{"compound": "Ca2PbBr6", "space_group": "P-31m", "system": "(10-10) surface, 12.6 Å film", "method": "HSE06", "surface energy [J/m²]": 0.30}
{"compound": "TiCo (001) surface", "space_group": "Cmcm, #63", "system": "film thickness 4.0 Å", "method": "HSE06", "remark": "doubtful: it includes the strain energy of another functional's geometry", "surface energy [J/m²]": 2.35}
{"compound": "HfZr4N (110) surface", "space_group": "P-1, #2", "system": "film thickness 11.1 Å", "method": "rev-vdW-DF2", "remark": "doubtful: it includes the strain energy of another functional's geometry", "surface energy [J/m²]": 2.00}
{"compound": "SrRhGa", "space_group": "P4/nmm", "system": "(101) surface, 7.5 Å film", "method": "r2SCAN+SOC", "remark": "doubtful: it includes the strain energy of another functional's geometry", "surface energy [J/m²]": 1.01}
{"compound": "CrIr2Rh (100) surface", "space_group": "I4/mmm, #139", "system": "film thickness 5.7 Å", "method": "r2SCAN", "remark": "doubtful: it includes the strain energy of another functional's geometry", "surface energy [J/m²]": 2.86}
{"compound": "TiNb7 (100) surface", "space_group": "I4/mmm, #139", "system": "film thickness 11.5 Å", "method": "r2SCAN", "surface energy [J/m²]": 2.17}
{"compound": "TaFeGe (010) surface", "space_group": "Pnma, #62", "system": "film thickness 3.8 Å", "method": "PBEsol", "surface energy [J/m²]": 2.25}
{"compound": "Sc4ZrAg (110) surface", "space_group": "P4/mmm, #123", "system": "film thickness 9.0 Å", "method": "r2SCAN", "surface energy [J/m²]": 1.21}
{"compound": "Zr3N (10-10) surface", "space_group": "R-3c, #167", "system": "film thickness 8.1 Å", "method": "r2SCAN+D3(BJ)-ATM", "surface energy [J/m²]": 2.25}
{"compound": "AuInBi", "space_group": "P3m1", "system": "(11-20) surface, 9.4 Å film", "method": "r2SCAN", "surface energy [J/m²]": 0.52}
{"compound": "Pt2In3 (10-10) surface", "space_group": "P-3m1, #164", "system": "film thickness 11.8 Å", "method": "PBEsol", "surface energy [J/m²]": 1.35}
{"compound": "Sc4RhPd2Ga (10-10) surface", "space_group": "R-3m, #166", "system": "film thickness 6.7 Å", "method": "PBEsol", "surface energy [J/m²]": 1.62}